With DD-PBE0 on HSE06 geometries, we obtain for a niobium–fluorine defect pair (Nb_Hf–F_O) in monoclinic HfO2 (P21/c) (charge -1, spin 1/2, on the O site with 3 Hf at a mean 2.08 Å, about C1 symmetry, nucleus: Nb with 6 O at 2.10 to 2.28 Å and 1 F at 2.24 Å, part of the defect and with the most spin) (remark: this charge is never the stable one) a net unpaired spin inside the atomic Voronoi polyhedron of 0.952 electrons.